Computed values

YScRhPt (P4mm, tetragonal) was studied in r2SCAN meta-GGA, where its formation energy equals -1.13 eV per atom.

MgCdZnS3 (P63mc) was studied in PET-OMAD-S (machine-learned potential), where its volume equals 22.1 Å³ per atom.

A neutral hafnium interstitial in HfZrSe3Te (Pm, monoclinic) (relative to the pure elements, supercell of 24 atoms) was studied in DFT-LDA (remark: doubtful: it includes the strain energy of another functional's geometry), where its formation energy equals -1.51 eV.

RbAu2PSe4 (010) (I222, orthorhombic) (4.0 Å thick layer) was studied in r2SCAN+SOC (remark: doubtful: it includes the strain energy of another functional's geometry), where its surface energy equals 0.12 J/m².

Within MGGAC, RhPSe (110) (P213, cubic) (8.2 Å thick layer) is found to have an electron affinity of 4.66 eV.

Within PET-OMat-S (machine-learned potential), Ti4VIr3 (100) (I4/mmm, tetragonal) (8.7 Å thick layer) is found to have a surface energy of 2.05 J/m².

Within r2SCAN meta-GGA, SrLa2Cu6 (P6/mmm) is found to have a formation energy of -0.13 eV per atom.

Ruthenium on the selenium site (site 2 of 2) in γ-GaSe (R3m, rhombohedral) (substituted fraction x = 1/14) was studied in DFT-LDA (remark: doubtful: it includes the strain energy of another functional's geometry), where its substitution energy equals 4.62 eV.

Within optPBE-vdW, RbMnO4 (001) (Pnma, orthorhombic) (7.6 Å thick layer) is found to have an ionization potential of 7.65 eV.

A (101) film of Sc5Cu4Al (about 13 Å thick ({510} on the underlying cubic axes), with Pd for the outermost Cu) was studied in HSE06 hybrid DFT (remark: doubtful), where its work function equals 3.68 eV.

Within HSE06 hybrid DFT, a neutral H interstitial in HfPtGe (P31m) (27-atom cell, from the pure elements) (remark: doubtful: it includes the strain energy of another functional's geometry) is found to have a formation energy of 0.51 eV.

Within HSE06 hybrid DFT, Pt3In (0001) (P63/mmc, hexagonal) (6.9 Å thick layer) is found to have a calculated band gap of 0.00 eV. Experiment gives bulk Pt3In (Cu3Au type, Pm-3m) a band gap of 0 eV (a metal, no gap).